- Rh(CH3NC(CH2)NCH3) adsorbed on Si-terminated MnP-type RhSi(011) (axes b < a < c): rev-vdW-DF2 shortest Rh-Si distance (adsorbate Rh, surface Si) 2.24 Å, shortest bond from adsorbate Rh to surface Rh 2.70 Å, shortest C-Si distance (adsorbate C, surface Si) 1.98 Å, shortest N-Si distance (adsorbate N, surface Si) 1.79 Å, C-C bond length of the adsorbed species 1.49 Å, length of the longest C-N bond within the adsorbed species 1.47 Å